Within GGA-PBE, the (100) surface of VReSi4 in C2/m (11.5 Å film) (remark: doubtful: it includes the strain energy of another functional's geometry) is found to have a surface energy σ of 2.46 J/m^2.
Within GGA-PBE, an orthorhombic calcium chloride(010) slab in Pnnm, orthorhombic (16.2 Å film) is found to have a surface energy σ of 0.23 J/m^2.
Within PBEsol+D3(BJ), the (110) facet of clinocervantite (antimony tetroxide) (7.9 Å film) is found to have a surface energy σ of 1.55 J/m^2.
Within r²SCAN, a Li3Ag2(110) slab in P4/mmm, tetragonal (8.9 Å film) (remark: doubtful: it includes the strain energy of another functional's geometry) is found to have a surface energy σ of 0.64 J/m^2.
Within BLYP, the (100) surface of K2HgO2 in I4/mmm (7.8 Å film) is found to have a surface energy σ of 0.48 J/m^2.
Within GGA-PBE, the (110) surface of fluorite-type CoSi2 in Fm-3m (9.4 Å film) (remark: doubtful: it includes the strain energy of another functional's geometry) is found to have a surface energy σ of 1.78 J/m^2.
The (111) surface of Fe in Im-3m (12.7 Å film) was studied in DFT-LDA, where its surface energy σ equals 3.46 J/m^2. Measurements on Fe (Im-3m) find a mean surface energy of 2.1 J/m² (generally measured just below the melting point).
Within GGA-PBE, the (110) surface of VAu4 in I4/m (4.6 Å film) is found to have a surface energy σ of 0.94 J/m^2.
Within GGA-PBE, an ε-tantalum nitride(10-11) slab in P-62m, hexagonal (9.7 Å film) (remark: doubtful: it includes the strain energy of another functional's geometry) is found to have a surface energy σ of 2.42 J/m^2.
The (010) surface of PdNiSi2 in Pmc21 (5.8 Å film) was studied in GGA-PBEsol, where its surface energy σ equals 2.02 J/m^2.
an ordered Ge0.5Si0.5O2(100) slab in C2/m, monoclinic (4.4 Å film) was studied in SevenNet-0 (machine-learned potential), where its surface energy σ equals 1.60 J/m^2.
Within PET-MAD-S 1.6 (machine-learned potential), an elpasolite-type Cs2AgInF6(110) slab (6.4 Å film) is found to have a surface energy σ of 0.39 J/m^2.
Within MACE-MPA-0 (machine-learned potential), a ZrAgGe(001) slab in I4/mmm, tetragonal (21.5 Å film) is found to have a surface energy σ of 1.42 J/m^2.
Within GGA-PBE, a CaFI(11-20) slab in P63/mmc, hexagonal (8.3 Å film) is found to have a surface energy σ of 0.13 J/m^2.
Within GGA-PBEsol, a Hf2CN(010) slab in Pmmn, orthorhombic (6.9 Å film) (remark: doubtful: it includes the strain energy of another functional's geometry) is found to have a surface energy σ of 1.89 J/m^2.
Within rigid-ion Morse (force field), a zinc metastannate(100) slab in C2/m, monoclinic (6.3 Å film) is found to have a surface energy σ of 1.00 J/m^2.
Within r²SCAN, a Mg4Ni3(110) slab in C2/m, monoclinic (11.4 Å film) is found to have a surface energy σ of 1.17 J/m^2.
The (110) surface of FeCoB in Fmmm (3.6 Å film) was studied in MACE-MPA-0 (machine-learned potential), where its surface energy σ equals 2.62 J/m^2.
a thortveitite-type magnesium pyroarsenate(110) slab in C2/m, monoclinic (15.5 Å film) was studied in GGA-PBE, where its surface energy σ equals 0.44 J/m^2.
a Hf2Ni3Si4(110) slab in Cmce, orthorhombic (9.6 Å film) was studied in GGA-PBEsol, where its surface energy σ equals 2.19 J/m^2.
Within GGA-PBE, a hafnium silicate(110) slab in I41/amd, tetragonal (4.7 Å film) is found to have a surface energy σ of 1.19 J/m^2.
a MnCo2(0001) slab in P-3m1, trigonal (11.8 Å film) was studied in PET-OMat-S (machine-learned potential), where its surface energy σ equals 2.16 J/m^2.
Within GGA-PBE, a Zr3CN2(001) slab in Immm, orthorhombic (4.9 Å film) (remark: doubtful: it includes the strain energy of another functional's geometry) is found to have a surface energy σ of 2.55 J/m^2.
Within PET-OMat-S (machine-learned potential), a RuCuAl4(100) slab in I422, tetragonal (6.0 Å film) is found to have a surface energy σ of 1.56 J/m^2.